Simulation summary

Q: What does HSE06 give for KCoO2 (P4/nmm) ((001) plane strained biaxially by -2%) (remark: not the ground state)?
A: The relative change in the (001) interplanar spacing is 1.956 %.

Q: What does r²SCAN give for NaLiSrSiO4 (I-4) (-3% biaxial strain in the (001) plane)?
A: The relative change in the (001) interplanar spacing is 4.646 %.

Q: What does r²SCAN give for InAl2BN4 (P-42m) ((001) plane strained biaxially by +2%)?
A: The relative change in the (001) interplanar spacing is -2.034 %.

Task: estimate the r²SCAN result for LaSc2Ga3 (P4/mmm) ((001) plane strained biaxially by -1.6%).
Answer: relative change in the (001) interplanar spacing 1.610 %

Q: What does r²SCAN give for Si5C (I-4m2) ((001) plane strained biaxially by +1.5%)?
A: The relative change in the (001) interplanar spacing is -1.032 %.

Task: estimate the r²SCAN result for MgAlIn2 (I-4m2) ((001) plane strained biaxially by +1.5%).
Answer: relative change in the (001) interplanar spacing -1.380 %

Task: estimate the HSE06 result for Ba2HfS2Se2 (I4/mmm) ((001) plane strained biaxially by -1.2%).
Answer: relative change in the (001) interplanar spacing 0.636 %

Task: estimate the r²SCAN result for MgZr3 (I4/mmm) (+1.5% biaxial strain in the (001) plane).
Answer: relative change in the (001) interplanar spacing -1.312 %

Task: estimate the r²SCAN result for ZrNbGe2Sb2 (P4mm) (-3% biaxial strain in the (001) plane).
Answer: relative change in the (001) interplanar spacing 1.837 %

Task: estimate the r²SCAN result for CdY2Ag (P4/mmm) ((001) plane strained biaxially by -1.2%).
Answer: relative change in the (001) interplanar spacing 1.906 %

Task: estimate the r²SCAN result for BaRh2GeAs (I4mm) (+3% biaxial strain in the (001) plane).
Answer: relative change in the (001) interplanar spacing -3.520 %

Task: estimate the r²SCAN result for GeSi2 (I-4m2) ((001) plane strained biaxially by -2%).
Answer: relative change in the (001) interplanar spacing 1.441 %